Simulation summary

GeTe2 [P21/c] / r2SCAN+D3(BJ) / wavenumber of the lowest-lying optical phonon at the Brillouin zone centre (negative if imaginary): 25.43 cm⁻¹
TlAsF6 [R-3] / DFT-PBEsol / wavenumber of the lowest-lying optical phonon at the Brillouin zone centre (negative if imaginary): 33.64 cm⁻¹ / ε∞ (isotropic average): 2.424 / zero-frequency electronic refractive index (directional average): 1.557 / double refraction (ne − no): 0.031
YAg2 [I4/mmm] / DFT-HSE06 / calculated energy gap: 0.00 eV
CoBiTe [Pmn21] / PBEsol+DMFT / largest paramagnetic-state d-shell local moment at long times: 0.173 Bohr magnetons / max. d-shell μ_inst: 1.360 Bohr magnetons / quasiparticle mass enhancement 1/Z: 1.370